First-principles data

With GFN1-xTB (tight binding), we obtain for 6H-SiC (P63mc) an energy difference ΔE with respect to the R3m phase of -0.85 meV atom⁻¹.